Simulation summary

hexagonal tungsten mononitride (P6̄m2) / PBE / density of states at the Fermi level 0.515 states/eV per atom / mean Fermi velocity 7.000 10⁵ m/s
niobium disulfide (NbS₂), two-dimensional (2D) nanosheet, biaxially strained in plane by +1% / GFN1-xTB (tight binding) / density of states at the Fermi level 1.931 states/eV per atom / energy relative to the unstrained cell 1.911 meV/atom / mean in-plane stress, positive in tension 0.820 N/m
AuAgSn2 (Imm2), on the lattice of AuCuSn2 / PBEsol / density of states at the Fermi level 0.282 states/eV per atom
MnS (P63/mmc) / PBE / density of states at the Fermi level 0.029 states/eV per atom / largest spin moment on one atom 3.935 μB; vs experimental value: MnS (α, Fm-3m): ordered moment 5 μB (for Mn, low temperature, neutron diffraction)
SnGe (F4̄3m), at a pressure of 4.5 GPa / PBEsol / density of states at the Fermi level 0.011 states/eV per atom
LuZrPtAu₃ (Cm), at a pressure of 16 GPa / PBE / density of states at the Fermi level 0.343 states/eV per atom
Ti₄In₂NO (P3̄m1) / PBEsol / density of states at the Fermi level 0.712 states/eV per atom
PtPdCo2Si4 (Pm), -1% uniaxial strain along [010] / PBE / density of states at the Fermi level 0.266 states/eV per atom / energy relative to the unstrained cell 0.522 meV/atom / uniaxial stress, positive in tension -1.106 GPa
Al₂PN (P4̄m2), at a pressure of 2 GPa / r2SCAN / density of states at the Fermi level 0.051 states/eV per atom
AlB2-type magnesium diboride, [11̄00] axis strained by +4.5%, remaining dimensions unchanged / PBE / density of states at the Fermi level 0.238 states/eV per atom / mean Fermi velocity 8.430 10⁵ m/s / energy relative to the unstrained cell 23.74 meV/atom / uniaxial stress, positive in tension 17.25 GPa
α-molybdenum disilicide (I4/mmm) / PBEsol / density of states at the Fermi level 0.083 states/eV per atom / shear modulus (Hill average) 190.7 GPa / Young's modulus (Hill average) 443.7 GPa / energy relative to the P6222 structure -27.68 meV/atom; vs experimental value: shear modulus 166.5 GPa (tetragonal, sample density 6.041 g/cm3, about 97% dense), Young's modulus 407 GPa (ceramic, sintered)
HgPb₂Sn (Cm), at a pressure of 1.5 GPa / r2SCAN / density of states at the Fermi level 0.484 states/eV per atom / mean Fermi velocity 10.60 10⁵ m/s